First-principles data

- otherwise clean GaN(10-10), reaction In(CH3)2* → InCH3* + CH3* (decomposition of an adsorbed fragment; the group's CH3 moves to a surface Ga atom that is three or more bonds from its site, and its In atom bonds to a surface N atom that is two bonds from its site) at two bonded surface atoms (Ga-H and N-In(CH3)2), 1.32 nm² cell: r2SCAN+rVV10 (remark: the surface rearranged as it relaxed) C-Ga distance at the transition state (a bond that the reaction forms) 2.45 Å, In-N distance at the transition state (a bond that the reaction forms) 2.26 Å, In-C distance at the transition state (a bond that the reaction breaks) 2.27 Å, lower bound on the transition state's imaginary frequency 87 cm-1